When the gas-phase ion-pair formation e⁻ + SbOCl2 → SbCl2⁺ + O⁻ + e⁻ is calculated with PBE0-D3(BJ)//ωB97X-D3(BJ) (remark: not checked against measurements), the thermochemical threshold energy at 0 K is 9.89 eV.
When the band of the Si-N stretch of NH2 bonded to Si (mixed with the motion of the slab's own bonds; 3 modes per cell) at the reacting site before the step N-H* + Hf(NMe2)4 → N-Hf(NMe2)3* + HNMe2 on β-Si3N4(0001) (NH2: 6.0 nm⁻², NH: 6.0 nm⁻²) (cell area 1.5 nm²) is calculated with PBEsol, the mean length of the stretching bonds is 1.732 Å.
When a C atom (bonded to 2 H, O and C; one of 4 alike) of intact adsorbed Si(OEt)4 on bare Ru(0001) (coverage 0.99 per nm²) is calculated with PBEsol ΔSCF on r2SCAN+rVV10 geometries (remark: not checked against measurements; the hole is probably overscreened in this small cell), the core-level C 1s binding-energy shift (relative to C bonded to 2 H, O and C in gaseous Si(OEt)4, after adding the adsorbate-free surface's work function) is -0.16 eV.
We ran r2SCAN on HSE06 geometries on Fe at the Si position (FeSi) in 4H-carborundum (4H polytype, charge +2, spin 1, on the hexagonal site of Si, about C3v symmetry, nucleus: C with 1 Fe at 1.91 Å and 3 Si at 1.92 to 1.93 Å, 1.91 Å from the atom with the most spin, mean of 3 alike) (remark: may be spin-contaminated; in a test radical the isotropic part was over 25% off the all-electron value) and found that its isotropic ¹³C hyperfine coupling a is -9.59 MHz and its axial ¹³C hyperfine coupling b (A∥ = a + 2b) is -3.18 MHz.